At the HSE06 on r2SCAN+rVV10 geometries level, Ca-doped tetragonal (P42/nmc) ZrO2 with Ca on 3.12% of cation sites and compensating vacancies on 1.56% of O sites (coherent with the (111) plane of the polar phase at +1% biaxial strain, in its own most stable orientation, one SQS supercell (Zr31CaO63)) (remark: not checked against measurements) shows a computed band gap (counting any defect levels) of 5.47 eV. According to HSE06 on r2SCAN+rVV10 geometries, La-doped tetragonal (P42/nmc) ZrO2 with La on 6.25% of cation sites and compensating vacancies on 1.56% of O sites (coherent with the (111) plane of the polar phase at +2% biaxial strain, in its own most stable orientation, one SQS supercell (Zr30La2O63)) (remark: not checked against measurements; the tetragonal cell is distorted, and is tetragonal only on average) has a computed band gap (counting any defect levels) of 5.47 eV. At the HSE06 on r2SCAN+rVV10 geometries level, polar orthorhombic Hf0.5Zr0.5O2 (space group 29) with a cation-site Ce fraction of 12.5% (cell relaxed to zero stress, single Hf14Zr14Ce4O64 SQS, lowest-energy polarization inversion path found with no imposed uniformity, 32 f.u.) (remark: the saddle is unconfirmed) shows a computed band gap (at the transition state) of 4.00 eV. According to HSE06 on r2SCAN+rVV10 geometries, wurtzite ZnO with Ca on 25% of the cation sites ((0001) film at -1% biaxial strain, one quasi-random Zn36Ca12O48 cell) (remark: this method missed its lab check) has a computed band gap (counting any defect levels) of 3.19 eV. According to DFT-PBEsol, m-HfO2 (space group P21/c) with substitutional Al at 12.5% and Ge at 6.25% of cation sites plus charge-compensating vacancies at 3.12% of O sites (stress-free, Hf26Al4Ge2O62 SQS supercell, one configuration) (remark: not checked against measurements) has a computed band gap (counting any defect levels) of 3.30 eV. At the DFT-PBEsol level, layered hexagonal (held flat) AlN with Gd on 16.7% of the cation sites (clamped to the wurtzite phase's (0001) plane at +1% biaxial strain, one quasi-random Al40Gd8N48 cell) (remark: the same calculation in HSE06 missed its lab check; 4f levels left out) shows a computed band gap (counting any defect levels) of 1.86 eV. At the HSE06 on r2SCAN+rVV10 geometries level, polar orthorhombic Hf0.25Zr0.75O2 (space group 29) with a cation-site Ce fraction of 6.25% (stress-free, Zr23Hf7Ce2O64 SQS supercell, one configuration) (remark: not checked against measurements) shows a computed band gap (counting any defect levels) of 4.00 eV. According to HSE06 on r2SCAN+rVV10 geometries, HfO2 (polar orthorhombic, No. 29) doped with Y and Nb on 6.25% and 6.25% of the cation sites respectively ((001) film, in-plane biaxial strain -2%, a single quasi-random Hf28Y2Nb2O64 configuration) (remark: not checked against measurements) has a computed band gap (counting any defect levels) of 4.69 eV. At the HSE06 on r2SCAN+rVV10 geometries level, La–Gd co-doped polar o-phase ZrO2 (Pca2_1) with La on 3.12% and Gd on 3.12% of cation sites, compensated by vacancies on 1.56% of O sites (unstressed, one Zr30LaGdO63 SQS, uniform polarization inversion, polar → tetragonal → reversed polar) (remark: 4f levels left out) shows a computed band gap (at the transition state) of 5.05 eV. According to HSE06 on r2SCAN+rVV10 geometries, gadolinium-doped AlN, hexagonal BN-like polymorph with planarity enforced, 8.33% cation-site doping (epitaxially strained to the (0001) plane of the wurtzite phase at +3% biaxial strain, single Al44Gd4N48 SQS) (remark: this method missed its lab check; 4f levels left out) has a computed band gap (counting any defect levels) of 3.64 eV. According to HSE06 on r2SCAN+rVV10 geometries, the polar orthorhombic Pca21 phase of ZrO2 in which yttrium replaces 6.25% of the cations, filling consecutive cation planes normal to c one at a time, and 1.56% of the oxygen atoms are removed for charge balance (stress-free conditions, Zr30Y2O63 computational cell, 32 formula units reversing polarization by the lowest-barrier unconstrained path located) has a computed band gap (at the transition state) of 5.46 eV. According to HSE06 on r2SCAN+rVV10 geometries, rock salt GaN with Mg on 25% of the cation sites and Hf on 25% of the cation sites (stress-free, one quasi-random Ga24Mg12Hf12N48 cell) (remark: this method missed its lab check) has a computed band gap (counting any defect levels) of 3.00 eV. At the HSE06 on r2SCAN+rVV10 geometries level, polar Pca2₁ ZrO2 containing La on 6.25% of cation sites together with compensating O-site vacancies on 1.56% of O sites (unstressed, one Zr30La2O63 SQS, uniform polarization inversion, polar → tetragonal → reversed polar) shows a computed band gap (at the transition state) of 4.94 eV. At the HSE06 on r2SCAN+rVV10 geometries level, wz-GaN:Sr,Zr with 8.33% Sr and 8.33% Zr as percentages of all cation sites (cell relaxed to zero stress, single Ga40Sr4Zr4N48 SQS, lowest-energy polarization inversion path found with no imposed uniformity, 48 f.u.) shows a computed band gap (at the transition state) of 2.71 eV. According to DFT (LDA), monoclinic HfO2 (P21/c) with uncompensated O vacancies on 1.56% of O sites (constrained to polar-phase (001) (ε_biaxial = +2%), own most stable orientation, Hf32O63 per cell) (remark: not checked against measurements) has a computed band gap (counting any defect levels) of 1.47 eV. According to DFT-r2SCAN, tetragonal (P42/nmc) Hf0.25Zr0.75O2 with uncompensated vacancies on 3.12% of the O sites (stress-free, one quasi-random Zr24Hf8O62 cell) (remark: not checked against measurements) has a computed band gap (counting any defect levels) of 1.34 eV. According to HSE06 on r2SCAN+rVV10 geometries, tetragonal (P42/nmc) Hf0.5Zr0.5O2 with Mn on 3.12% of the cation sites and compensating vacancies on 1.56% of the O sites (stress-free, one quasi-random Zr16Hf15MnO63 cell) (remark: not checked against measurements) has a computed band gap (counting any defect levels) of 4.32 eV. According to DFT-PBEsol, wz-Al0.75Sc0.25N:Mg,Zr with 4.17% Mg and 4.17% Zr as percentages of all cation sites (stress-free, Al32Sc12Zr2Mg2N48 SQS supercell, one configuration) (remark: the same calculation in HSE06 missed its lab check) has a computed band gap (counting any defect levels) of 2.94 eV. At the DFT-PBEsol level, scandium-doped wurtzite GaN (4.17% of cation sites) (stress-free, Ga46Sc2N48 SQS supercell, one configuration) (remark: the same calculation in HSE06 missed its lab check) shows a computed band gap (counting any defect levels) of 2.01 eV. According to DFT-HSE06, wz-AlN:In,La with 4.17% In and 4.17% La as percentages of all cation sites (stress-free, Al44In2La2N48 SQS supercell, one configuration) (remark: this method missed its lab check) has a computed band gap (counting any defect levels) of 4.38 eV. At the DFT (LDA) level, 4-layer WS2 with AbA BcB CaC BcB stacking (sites labeled bottom to top, uppercase for anions and lowercase for cations) (remark: not checked against measurements) shows a computed band gap of 1.00 eV. According to HSE06 on r2SCAN+rVV10 geometries, monoclinic ZrO2, space group P21/c, doped with gadolinium (12.5% of cation sites) and containing 3.12% compensating oxygen vacancies (coherent with the (111) plane of the polar phase at +2% biaxial strain, in its own most stable orientation, one SQS supercell (Zr28Gd4O62)) (remark: not checked against measurements; 4f levels left out) has a computed band gap (counting any defect levels) of 5.11 eV. At the DD-PBE0 on r2SCAN+rVV10 geometries level, rutile TiO2 with 1 Pb_Ti and 1 V_O per 16-f.u. cell (energetically most favorable arrangement found, stress-free monoclinic cell (Cm)) (remark: not checked against measurements; the rutile cell is partly reconstructed; the rutile cell can't hold a distortion that may lower it) shows a computed band gap of 3.23 eV. At the r2SCAN+rVV10 level, tetragonal (P42/nmc) Hf0.5Zr0.5O2 with Y on 6.25% of the cation sites and compensating vacancies on 1.56% of the O sites (clamped to the polar phase's (001) plane at -1% biaxial strain, in its own lowest orientation, one quasi-random Hf15Zr15Y2O63 cell) (remark: not checked against measurements) shows a computed band gap (counting any defect levels) of 4.65 eV. According to r2SCAN+rVV10, layered hexagonal (held flat) AlN with Zn on 12.5% of the cation sites and compensating vacancies on 4.17% of the N sites (stress-free, one quasi-random Al42Zn6N46 cell) (remark: the same calculation in HSE06 missed its lab check) has a computed band gap (counting any defect levels) of 0.61 eV. At the DFT-r2SCAN level, the polar o-phase of Hf0.5Zr0.5O2 (Pca2₁) ((111) film, in-plane biaxial strain +2%, a single quasi-random Hf16Zr16O64 configuration) (remark: not checked against measurements) shows a computed band gap of 4.54 eV. According to DFT (LDA), tetragonal (P42/nmc) HfO2 with Gd on 12.5% of the cation sites and Ta on 12.5% of the cation sites (stress-free, one quasi-random Hf24Gd4Ta4O64 cell) (remark: not checked against measurements; 4f levels left out) has a computed band gap (counting any defect levels) of 3.70 eV. At the r2SCAN+rVV10 level, boron-doped wurtzite GaN (25% of cation sites) (stress-free, Ga36B12N48 SQS supercell, one configuration) (remark: the same calculation in HSE06 missed its lab check) shows a computed band gap (counting any defect levels) of 2.94 eV. According to HSE06 on r2SCAN+rVV10 geometries, polar Pca2₁ Hf0.5Zr0.5O2 containing Fe on 12.5% of cation sites together with compensating O-site vacancies on 3.12% of O sites (unstressed, one Hf14Zr14Fe4O62 SQS, uniform polarization inversion, polar → tetragonal → reversed polar) has a computed band gap (at the transition state) of 3.74 eV. At the r2SCAN+rVV10 level, the head-to-tail 90° (011) wall in oIII-phase (Pca21) ZrO2 (a twin that exchanges b and c, by the operation (-a,c,b)) (remark: not checked against measurements) shows a computed band gap (of a single domain, on the supercell's k-mesh) of 4.40 eV, a computed band gap (with the walls, on the supercell's k-mesh) of 4.03 eV, a valence band edge relative to a single domain's of 0.08 eV, a conduction band edge relative to a single domain's of -0.29 eV and a size of the potential step across the wall of 0.33 eV. According to HSE06 on r2SCAN+rVV10 geometries, polar orthorhombic (Pca21) Hf0.5Zr0.5O2 with La on 6.25% of the cation sites and compensating vacancies on 1.56% of the O sites ((111) film at -2% biaxial strain, one quasi-random Hf15Zr15La2O63 cell, uniform polarization reversal with oxygen crossing the cation planes, through Pbcm) has a computed band gap (at the transition state) of 4.97 eV. According to HSE06 on r2SCAN+rVV10 geometries, a SrTiO3–CaTiO3 perovskite superlattice with (111) orientation (stacking: 3/1 cation planes, applied stress: none, space group: P1) (remark: not checked against measurements) has a computed band gap of 3.78 eV.